Calculated properties

YCoSi (P4/nmm); r2SCAN; modulus of rigidity: 61 GPa; elastic modulus: 152 GPa
LiPt3B (P-62m); r2SCAN; modulus of rigidity: 53 GPa; elastic modulus: 146 GPa